Simulation summary

WRu2Co (P4/mmm, tetragonal) by MACE-MPA-0 (machine-learned potential) => formation energy from the elements -0.02 eV per atom
PdNiGe2 (P21/m, monoclinic) by PET-OMat-S (machine-learned potential) => formation energy from the elements -0.35 eV per atom